1. amorphous InGaZnO4 of low density (4.75 g/cm³), O atom (bonded to 2 In and 1 Zn; 3.91 Å from the defect) at an O vacancy (charge 0; the missing O was bonded to 2 In and 1 Ga; nearest metals Ga at 1.4 Å, In at 1.7 Å, In at 2.3 Å, Ga at 3.3 Å and Zn at 3.8 Å): r²SCAN (remark: not checked against measurements; a learned potential made the glass; with the core hole its sign may differ) ΔEB(O 1s, initial state) with respect to the pristine-film O average -0.03 eV, initial-state ΔBE(O 1s) vs. the same atom without the defect 0.09 eV